Fr2Si4O9 (No. 176) / DFT (r2SCAN) / volumetric mass density 5.70 g/cm3 / ΔE vs. competing phases 43 meV per atom
Cs2MgCdF6 (No. 225) / DFT (r2SCAN) / volumetric mass density 5.33 g/cm3 / ΔE vs. competing phases 10 meV per atom / atomization energy per atom 4.05 eV atom⁻¹
CuGa7Ti8O28 (P1) / hybrid DFT (HSE06) / volumetric mass density 4.12 g/cm3
Li3Ag14HBr18 (No. 157), spin-unpolarized / r²SCAN+D4 / volumetric mass density 5.01 g/cm3
Ag7MnTiV7O8F32 (No. 1) / DFT (r2SCAN) / volumetric mass density 4.43 g/cm3 / ΔE vs. competing phases 22 meV per atom / atomization energy per atom 4.54 eV atom⁻¹
pyrochlore Lu2Os2O7 / DFT (r2SCAN) / volumetric mass density 10.89 g/cm3 / atomization energy per atom 6.40 eV atom⁻¹
Rb4BaCaH8 (No. 53) / DFT (r2SCAN) / volumetric mass density 2.59 g/cm3 / ΔE vs. competing phases 58 meV per atom / atomization energy per atom 2.21 eV atom⁻¹
CsBaZr2O6 (No. 225) / DFT (r2SCAN) / volumetric mass density 5.94 g/cm3 / ΔE vs. competing phases 139 meV per atom / atomization energy per atom 6.14 eV atom⁻¹ / total DOS at the Fermi energy 0.53 per eV per atom
Mg2Ni3Pt (No. 194) / DFT (r2SCAN) / volumetric mass density 8.45 g/cm3 / ΔE vs. competing phases 42 meV per atom / atomization energy per atom 4.19 eV atom⁻¹ / total DOS at the Fermi energy 0.63 per eV per atom
YScRh2Te2 (No. 122) / r²SCAN+rVV10 / volumetric mass density 7.64 g/cm3 / ΔE vs. competing phases 14 meV per atom / atomization energy per atom 5.41 eV atom⁻¹
Mg3Hg4Si3S13 (No. 218) / r²SCAN+rVV10 / volumetric mass density 3.84 g/cm3 / ΔE vs. competing phases 178 meV per atom / atomization energy per atom 3.40 eV atom⁻¹
Y2C2Sb (C2/m) / r²SCAN+rVV10 / volumetric mass density 5.43 g/cm3 / ΔE vs. competing phases 108 meV per atom / atomization energy per atom 6.09 eV atom⁻¹ / total DOS at the Fermi energy 0.26 per eV per atom
ThMo6Se3S5 (No. 146) / r²SCAN+rVV10 / volumetric mass density 7.00 g/cm3 / ΔE vs. competing phases 12 meV per atom / atomization energy per atom 5.41 eV atom⁻¹
GeS2 (No. 24) / r²SCAN+rVV10 / volumetric mass density 3.37 g/cm3 / ΔE vs. competing phases 32 meV per atom / atomization energy per atom 3.77 eV atom⁻¹ [experiment: GeS2 (orthorhombic, Fdd2): density = 3.01 g/cm³ (298 K); GeS2 (phase not stated): cohesive energy = 3.63 eV per atom (heats of formation)]
AlTi4Ge2AsO16 (No. 51) / DFT (r2SCAN) / volumetric mass density 4.89 g/cm3 / ΔE vs. competing phases 37 meV per atom / atomization energy per atom 5.89 eV atom⁻¹
HfSb (Cmcm) / DFT (r2SCAN) / volumetric mass density 10.87 g/cm3 / ΔE vs. competing phases -95 meV per atom / atomization energy per atom 5.08 eV atom⁻¹ / total DOS at the Fermi energy 0.57 per eV per atom
Pt3Si (No. 63) / DFT (r2SCAN) / volumetric mass density 16.52 g/cm3 / atomization energy per atom 6.01 eV atom⁻¹ / total DOS at the Fermi energy 0.362 per eV per atom [experiment: Pt3Si (phase not stated): density = 17.549 g/cm³ (X-ray)]
Ti2WSi6 (No. 21) / DFT (r2SCAN) / volumetric mass density 6.04 g/cm3 / atomization energy per atom 5.50 eV atom⁻¹ / total DOS at the Fermi energy 0.251 per eV per atom
GeSi3As (P-3m1) / r²SCAN+D4 / volumetric mass density 3.72 g/cm3 / ΔE vs. competing phases 76 meV per atom / total DOS at the Fermi energy 0.14 per eV per atom
Co9ReO4(OH)17 (No. 156) / r²SCAN+U+rVV10 / volumetric mass density 3.18 g/cm3 / ΔE vs. competing phases 32 meV per atom
Cs3ErAs2 (No. 72) / DFT (r2SCAN) / volumetric mass density 4.60 g/cm3 / ΔE vs. competing phases -5 meV per atom
K5GdO4 (No. 59) / r²SCAN+rVV10 / volumetric mass density 3.15 g/cm3 / ΔE vs. competing phases 37 meV per atom / atomization energy per atom 3.91 eV atom⁻¹
TmV17B36 (No. 191) / DFT (PBEsol) / volumetric mass density 5.60 g/cm3 / ΔE vs. competing phases 3 meV per atom / total DOS at the Fermi energy 0.38 per eV per atom
Ag6Be3Sn2MoTe11Cl (No. 8) / r²SCAN+rVV10 / volumetric mass density 5.81 g/cm3 / ΔE vs. competing phases 180 meV per atom / atomization energy per atom 3.15 eV atom⁻¹